Task: estimate the SevenNet-0 (machine-learned potential) result for monoclinic InAlO<sub>3</sub> (space group Cm).
Answer: E<sub>f</sub> -2.19 eV atom⁻¹

Task: estimate the DFT-r2SCAN result for LaThZn4 (space group Pmmm) (1 + 1 superlattice).
Answer: E<sub>f</sub> -0.33 eV atom⁻¹

Q: What does DFT-PBE give for BiRuO3 (space group R3c)?
A: The E<sub>f</sub> is -0.93 eV atom⁻¹.

Q: What does r2SCAN+rVV10 give for ZrSnSe4 (space group P2/m) (remark: doubtful: it includes the strain energy of another functional's geometry)?
A: The E<sub>f</sub> is -0.95 eV atom⁻¹.

Q: What does PBEsol+D3(BJ) give for a nanosheet of Bi<sub>2</sub>S<sub>3</sub>?
A: The E<sub>f</sub> is -0.45 eV atom⁻¹.

Task: estimate the PBE+D3(BJ) result for monoclinic In<sub>2</sub>GaAlSb<sub>2</sub>As<sub>2</sub> (space group Pm) ((1,1) superlattice) (remark: doubtful: it includes the strain energy of another functional's geometry).
Answer: E<sub>f</sub> -0.12 eV atom⁻¹

Q: What does DFT-PBEsol give for trigonal CdGeN<sub>2</sub> (space group P3m1)?
A: The E<sub>f</sub> is 0.22 eV atom⁻¹.

Q: What does PW91 give for BaLaAl2Si2 (space group P6/mmm) (2 + 2 superlattice) (remark: doubtful: it includes the strain energy of another functional's geometry)?
A: The E<sub>f</sub> is -0.43 eV atom⁻¹.